Simulation summary

Crystal & Space group & System & Method & Remark & Result \\
\hline
WSTe & P1 & Sb substituting for Te (site 1 of 4), 1 in 8 & mBEEF & doubtful: it includes the strain energy of another functional's geometry & ΔE$_{sub}$ 1.23 eV \\
tetragonal nickel hafnium arsenide (NiHfAs$_{2}$) & P4/nmm & (100) facet, thickness t = 5.7 Å & r²SCAN & - & mean NN distance 2.497 angstrom; slab thickness between the outermost nuclei 4.416 angstrom; shortest nearest-neighbor distance 2.271 angstrom \\
BaCuSi & P213 & Cs substituting for Ba, 1 in 8 & r2SCAN+D3(BJ)-ATM & - & density of states within about 0.4 eV of the Fermi energy 0.522 states/eV per atom \\
Cs2CuAuCl6 & I4/mmm & - & PBEsol+U & - & harmonic mean of the directional hole effective masses 0.635 m₀ \\
tetragonal Pd-Au-Bi compound Pd$_{5}$Au$_{4}$Bi & P4/mmm & (110) facet, thickness t = 7.1 Å & WC & doubtful: the cells may differ in a second way, such as a distortion that only some of them made, so their differences needn't come from the stated change & E$_{vac}$ − E$_{F}$ 5.10 eV \\
monoclinic silver zinc indium telluride (AgZnInTe$_{3}$) & Cm & - & GGA-PBEsol & without LO-TO splitting & highest phonon wavenumber at q = 0 (without LO–TO splitting) 188 cm-1 \\
trigonal Zr-Mn-Ga compound Zr$_{3}$Mn$_{8}$Ga & P3m1 & - & GGA-PBEsol & doubtful & unit-cell parameter a 4.798 angstrom; c 7.961 angstrom \\
tetragonal Ca-Nb-Ru compound CaNb$_{2}$Ru$_{3}$ & P4/mmm & W$_\text{Nb}$ defect, site fraction 1/8 & HSE & - & density of states within about 0.4 eV of the Fermi energy 0.484 states/eV per atom \\
Li2NbO3 & C2/m & Zn substituting for Li (site 3 of 3), 1 in 12 & HSE & doubtful: it includes the strain energy of another functional's geometry & ΔE$_{sub}$ 3.10 eV \\
monoclinic beryllium lead zinc sulfide (BePbZn$_{6}$S$_{8}$) & Cm & neutral Be$_\text{Zn}$ defect (site 1 of 6), 32-atom supercell, elemental reference states & GGA-PBEsol & - & formation enthalpy -0.12 eV \\
tetragonal Zr-Pd-Zn compound Zr$_{2}$PdZn$_{2}$ & P4/mbm & - & GGA-PBEsol & - & unit-cell parameter a 6.680 angstrom; c 3.867 angstrom; density 8.077 g/cm³; mean NN distance 2.584 angstrom; shortest nearest-neighbor distance 2.457 angstrom \\
monoclinic indium gallium aluminum nitride (In$_{6}$GaAlN$_{8}$) & Pm & neutral V$_\text{In}$ defect (site 4 of 6), 32-atom host supercell & DD-r2SCANH & - & computed largest energy gap near the Fermi level 1.300 eV; computed E$_{gap}$ (HOMO-LUMO) 1.300 eV; net spin magnetic moment per cell 3 μ_B; largest local spin magnetic moment μ$_{spin}$ 0.738 μ_B \\